DFT results

LiB6C [Amm2] by r2SCAN+rVV10 → formation energy -0.27 eV per atom
Cs2TlYBr6 [Fm-3m] by r2SCAN+rVV10 → computed band gap 3.88 eV